crystal, space group, method, min. optical phonon freq. at Γ (imag. as negative) [1/cm]
Pd8CoCuIn6, I4/mmm, SevenNet-l3i5 (machine-learned potential), 15.42